| formula | space group | functional | remark | thermoelectric power of the undoped crystal at 300 K [uV/K] | thermoelectric power of the undoped crystal at 600 K [uV/K] | thermoelectric power of the undoped crystal at 900 K [uV/K] |
|---|---|---|---|---|---|---|
| trigonal La₂GeI₂ | P3̄m1 | r2SCAN + spin-orbit coupling | The undoped crystal's own electrons and holes change the coefficient by 10 μV/K or more up to 10¹⁹ per cm³ at 600 K and up to 10²⁰ at 900 K, and the second set's often at heavier doping and lower temperature too. Those values, of which some even have their sign reversed, hang on the gap, and on giving electrons and holes the same relaxation time. r2SCAN usually makes a gap too narrow. HSE06 gives these bands a gap of 0.55 eV | -496 | -277 | -214 |